The band of the O-H stretch of weakly hydrogen-bonded OH bonded to Si (the lower in wavenumber of 2 such; 4 modes per cell) on hydroxylated (101) face of α-cristobalite SiO2 with 4.9 OH nm⁻² present as single silanols (cell area 1.6 nm²) was studied in GGA-PBEsol (remark: not checked against measurements), where its IR intensity per cell from the dynamic dipole normal to the surface equals 59 km/mol. An O atom (bonded to 3 In and 1 Zn; 2.92 Å from the defect) at an O vacancy holding one H (charge -1; as H on metal; the missing O was bonded to 3 In; nearest metals In at 2.1 Å, In at 2.6 Å, In at 2.6 Å, Ga at 2.6 Å and Ga at 3.1 Å) in a-InGaZnO (In:Ga:Zn = 2:1:3) was studied in LAK on r2SCAN geometries (remark: such values missed their lab check; a learned potential made the glass; the structure isn't a minimum in HSE06; it may ionize in a larger cell; metals trap two of the electrons, and in HSE06 such forms are almost never as stable as charge +1), where its C_Q(¹⁷O) equals 2.65 MHz. One H2 molecule in a-Si:H (10% H, H12Si108 cell) (at one cell's bottleneck, in a ring of 13 Si atoms, centred 1.4 Å from the nearest atom of the undisturbed glass, closest contact H to H 1.62 Å) was studied in r2SCAN+rVV10 (remark: not checked against measurements; a learned potential made the glass; for the intact gas, which may also react with the glass), where its E_TS − E_gas for permeation (TS: highest point of the easiest path through the glass, gas: free-gas reference state) equals 0.87 eV, its diffusion activation energy E_D (maximum along the most favourable pathway through the glass, measured from the most stable site) equals 0.87 eV and its permeation-barrier zero-point correction ΔE_ZPE equals 0.09 eV. An O atom (of a hydroxyl; neighbours Ga at 1.89 Å (which has 5 O), In at 2.27 Å (6 O), Ga at 2.31 Å (5 O); H at 1.002 Å; 1.0 Å from the defect) at interstitial H (charge +1; as a hydroxyl; nearest metals Ga at 2.5 Å, Ga at 2.6 Å, Ga at 2.7 Å, In at 2.8 Å and Zn at 2.8 Å) in amorphous InGaZnO4 quenched at 270 K/ps (spectrum broadened by 1 eV, photon energies calibrated using the experimental ZnO peak) was studied in r2SCAN with a full core hole (remark: such values missed their lab check; a learned potential made the glass), where its oxygen K-edge photoabsorption onset (defined by σ reaching 0.25 Mb) equals 533.81 eV, its O K-edge XAS intensity-weighted average energy (IWAE, 528–548 eV) equals 539.55 eV, its location of the 1st of 2 maxima in the O K-edge absorption cross-section equals 535.4 eV and its O K-edge absorption peak energy (2nd of 2 peaks) equals 538.9 eV. An In atom (bonded to 5 O; 3.73 Å from the defect) at an O vacancy holding two H (charge +2; as one H on metal and a hydroxyl; the missing O was bonded to 2 In, 1 Ga and 1 Zn; nearest metals Zn at 2.0 Å, In at 2.2 Å, In at 2.3 Å, Ga at 2.5 Å and In at 3.4 Å) in a-InGaZnO (In:Ga:Zn = 1:2:1) was studied in r2SCAN meta-GGA (remark: not checked against measurements; a learned potential made the glass; without the cell's charged background, about 0.2 eV higher per unit of positive charge; with the core hole its sign may differ), where its initial-state In 1s core-level binding energy shift relative to the In average in the defect-free film equals 0.39 eV and its In 1s binding energy shift in the initial-state approximation, relative to the same atom without the defect equals -0.05 eV. gaseous NiF(iPr-amd) (name: (N,N'-diisopropylacetamidinato)fluoronickel) was studied in r2SCAN-D4//ωB97X-D3(BJ) (remark: not checked against measurements; the double hybrid and the other functionals disagree), where its VEA equals 0.90 eV. Within PBEsol on r2SCAN+rVV10 geometries, a free-standing (10-10) film of 6 cation layers cut from wurtzite (P63mc) AlN (3×2 cell, bare, doped with 1 In for Al per 92 Å² cell, dopants in the second cation layer) (remark: not checked against measurements) is found to have a solution energy (taking up wurtzite InN and giving off wurtzite AlN) of 0.475 eV per In and an E_vac offset change vs. undoped film (dopant-side face − far face) of -0.08 eV. B_Al-H_i in w-AlN (N↑ − N↓ equivalent to 1 μB at q = 0 and 0 μB at q = -1, higher-lying local minimum at q = -1) was studied in r2SCAN meta-GGA (remark: one charge is never the lowest (negative U); such barriers missed their lab check, and real ones can be far lower), where its classical barrier for electron capture at charge state 0 (configuration-coordinate diagram) equals 0.09 eV, its Marcus barrier for electron capture in charge state 0 equals 0.09 eV and its non-radiative hole-capture barrier by Marcus theory, starting from charge state -1 equals 2.09 eV. Within LC-ωPBE-D3(BJ)/SMD//B3LYP-D4, Si–Ge bond cleavage in SiH3-GeH3 (a cluster model of SiGe) by NH2O⁻ in aqueous solution (explicit solvation by 3 further H2O, 1 mol dm⁻³ etchant, by an associative mechanism) (remark: this method missed its lab check; the change with temperature is unreliable; ωB97M-V's barriers for Ge and SiGe are far above those from measured etch rates) is found to have a base-10 logarithm of the per-bond Eyring rate in s⁻¹ at 80 °C and an etchant concentration of 1 mol L⁻¹ of 3.1. the gas-phase dissociation Fe(iPr-amd)2 → Fe(iPr-amd) + iPr-amd (iPr-amd: N,N'-diisopropylacetamidinato) was studied in r2SCAN-D4//ωB97X-D3(BJ) (remark: not checked against measurements; a ground state's spin is unsure), where its BDE at 0 K equals 4.15 eV. A loss peak (mostly the O-H stretch of hydrogen-bonded OH bonded to two Hf) in the infrared difference spectrum (after less before, reacting groups only, field normal to the surface, 20 cm-1 line width) of the step O-H* + O-HfCl3* → (O)2HfCl2* + HCl (earlier: HfCl4 binds at O-H and loses Cl as HCl; one surface proton had also moved) on hydroxylated monoclinic HfO2(001) (bridging OH density 7.6 nm⁻²) (cell area 1.1 nm²) was studied in r2SCAN+rVV10 (remark: such values missed their lab check in r2SCAN+rVV10; the product may have lower forms), where its harmonic frequency ω equals 3553 cm^-1. A Ge atom (bonded to 3 Si at 2.38 to 2.44 Å; 2.1 Å from the defect's centre; 3.1 Å into the Si0.75Ge0.25 from the Si0.75Ge0.25/SiO2 interface at the channel's upper face) at a Si vacancy (charge -2; 1.7 Å into the Si0.75Ge0.25 from the Si0.75Ge0.25/SiO2 interface at the channel's upper face) in a stack of HfO2 with an interfacial layer of SiO2 on Si0.75Ge0.25(001) strained to match silicon was studied in HSE06 hybrid DFT (remark: one small model of the interface; the alloy is an ordered stand-in; atoms move off their sites), where its ground-state IAO charge of Ge equals -0.32 e. Within r2SCAN meta-GGA, an O atom (bonded to 4 Ga; 2.73 Å from the defect) at an O vacancy (charge +2; the missing O was bonded to 1 In and 2 Ga; nearest metals Ga at 1.7 Å, Ga at 2.0 Å, In at 2.5 Å, Ga at 3.0 Å and Ga at 3.0 Å) in amorphous InGaO_x (In/Ga = 1/2) (remark: such values missed their lab check; a learned potential made the glass) is found to have a C_Q(¹⁷O) of -3.04 MHz and an EFG asymmetry parameter η of 0.83. Within ωB97M-V//r2SCAN+rVV10, the reaction Mn(OiPr)2* → Mn vacancy + Mn(OiPr)2(g) at a top Mn atom (originally bonded to 5 Cl) on (10-14) surface of MnCl2 (1.58 nm² surface cell) (remark: not checked against measurements) is found to have an E_des(etch product) of 4.00 eV. Within HSE06 hybrid DFT, As_N-Be_Ga in wurtzite GaN in No. 186 (charge 0, spin 1/2, about Cs symmetry, nucleus: Ga with 4 N at 1.94 to 1.95 Å, 4.77 Å from the atom with the most spin, mean of 2 alike) (remark: the isotropic part lacks core polarization) is found to have a smallest-magnitude principal value of the ⁶⁹Ga hyperfine tensor of 19.7 MHz, an intermediate-magnitude principal value of the ⁶⁹Ga hyperfine tensor of 20.5 MHz and a ⁶⁹Ga A-tensor eigenvalue of largest magnitude of 35.2 MHz. Within transition-state theory on PBEsol, an isolated Al atom adsorbed at the B-type ledge of Pd(111) (triangular microfacet geometry) (remark: the same calculation in r2SCAN+rVV10 missed its lab check on barriers; the adatom is metastable, as it's lower once it enters or rearranges the surface; the program warned about an electronic state; the prefactor is assumed, and may be tenfold off) is found to have a Γ_ex per path for step descent at 25 °C of 4.9e+10 s⁻¹ and a Γ_ex per path for step descent at 100 °C of 1.2e+11 s⁻¹. Within HSE06-D3(BJ)//r2SCAN+rVV10, the etch step (*Si)SiI3 + HF(g) → *SiH + SiI3F(g) (HF breaking the last Si-Si back bond) on H-terminated Si(111) (one H per surface Si atom) (1.15 nm² surface cell) (remark: its k-points omit Γ, so the gap may be too wide) is found to have a calculated initial thin-slab band gap including surface states of 1.85 eV, an energy of the highest occupied state of the initial slab, referenced to vacuum of -5.55 eV, a vacuum-referenced lowest unoccupied eigenvalue of the slab prior to the step of -3.69 eV, a calculated thin-slab band gap including surface states at the transition state of 1.79 eV, a calculated electronic band gap of the thin slab model at the end of the step, including surface states, with any evolved gas removed of 1.85 eV and an E_HOMO − E_vac of the slab (after the step, any gaseous product desorbed) of -5.27 eV. The ligand transfer Cl* + Sn(acac)2 → acac* + SnCl(acac), which hands acac to a top Zn atom (originally bonded to 4 Cl) on exposed (100) plane of delta-phase ZnCl2 (1.82 nm² surface cell) was studied in ωB97M-V//r2SCAN+rVV10 (remark: r2SCAN+rVV10 missed its lab check on barriers; a lower path may exist; no saddle was found), where its intrinsic activation energy (relative to the adsorbed reactant) equals 1.07 eV. SiHCl3* ⟶ SiCl3* + H* on a 10.1 nm⁻² F-precovered, Si-terminated RhSi(011) surface (MnP type, b < a < c) (surface cell area 1.58 nm²) was studied in RPBE//rev-vdW-DF2 (remark: the layer has a lower arrangement that the search missed; the surface itself rearranges; counts from the reactant's rearranged layer; the top may be too high, as its layer is in a higher form than the reactant's; may include a further rebuilding of the surface; any barrier to entering the layer is left out), where its apparent activation energy relative to the gas-phase reactant equals 1.81 eV. the dissociation of adsorbed CH3CH(CH3)OH into adsorbed CH3C(CH3)OH and H on Rh(111) at an EtCp precoverage of 1.9 nm⁻² (surface cell area 1.57 nm²) was studied in optB88-vdW//rev-vdW-DF2 (remark: the same calculation in rev-vdW-DF2 missed its lab check on clean surfaces' barriers; any barrier to entering the layer is left out), where its apparent activation energy relative to the gas-phase reactant equals 0.06 eV. Within DD-r2SCAN, Cr on B's site in BN in F-43m (net spin 4 μB at charge -1 and 5 μB at charge -2) (remark: such values missed their lab check) is found to have a free-to-bound emission linewidth at 0 K (hole capture in charge state -2) of 0.56 eV. Within HSE06 ΔSCF on r2SCAN+rVV10 geometries, a surface Ga atom (bonded to 5 O, and to O of the adsorbate; 1.6 Å below the adsorbate-free surface's top heavy atom) beside intact adsorbed acetic acid on clean β-Ga2O3(010) surface (adsorbate coverage of 0.73 per nm²) (remark: its lab check passed, but had no case like this; the surface is metastable, as it has a lower form; at best metastable, as a reacted form is lower; a bond of the surface opens) is found to have a ΔBE(Ga 2p3/2) vs. the substrate peak of 0.05 eV. Within r2SCAN meta-GGA, W in Pm-3n (A15 structure, in shear on (001) along [110], other stresses relaxed) (remark: this method missed its lab check; the structure may change to another form before the highest stress; in r2SCAN an instability sets in before the peak) is found to have a τ_ideal (true shear stress, first peak) of 23.2 GPa and an ideal-strength-to-shear-modulus ratio of 0.215. Within ωB97X-D3(BJ), the gas-phase abstraction Ru(Me-amd)2(CO)2 + CH3 → Ru(CH3NC(CH3)NCH2)(Me-amd)(CO)2 + CH4 (Me-amd: N,N'-dimethylacetamidinate) is found to have an entropy of activation at 298 K with respect to the free reactants (doublet channel, 1 bar standard state) of -141.8 J/(mol K) and a zero-point energy of the doublet transition state relative to the separated reactants of -1.3 kJ/mol.